Simulation summary

* NaMn<sub>2</sub>CuAs<sub>2</sub> in I4<sub>1</sub>md: HSE06 magnetic moment 0.00 μB per atom
* BaMg<sub>2</sub>As<sub>2</sub> in I4/mmm: r2SCAN ρ 4.31 g/cc, E<sub>compound</sub> − E<sub>competing</sub> phases 35 meV/atom, cohesive energy per atom 3.36 eV per atom
* Cs<sub>2</sub>LiAuS<sub>2</sub> in Cccm: r2SCAN, on the structure from r2SCAN+rVV10, of the electrons alone refractive index n (r2SCAN) 2.017, r2SCAN birefringence 0.352
* Rb<sub>3</sub>CoF<sub>6</sub> in Fm-3m, NM calculation: r2SCAN+U theoretical smallest direct gap 3.96 eV
* CsSbP2O7 in P1: r2SCAN cell volume per atom 18.4 Å³ per atom
* Li2BeS2 in Pna21: PBE E<sub>form</sub> -1.14 eV per atom
* Li<sub>4</sub>Fe<sub>3</sub>WO<sub>8</sub> in C2, element: Fe: r2SCAN+U+V average Hubbard interaction ⟨U⟩ by the linear-response (LR) method at the r2SCAN level 6.20 eV, average metal–ligand intersite Hubbard V from linear response (r2SCAN) 0.67 eV
* Sr<sub>2</sub>Co<sub>2</sub>O<sub>5</sub> in Pmc2<sub>1</sub>: r2SCAN+U+rVV10 magnetic moment 0.00 μB per atom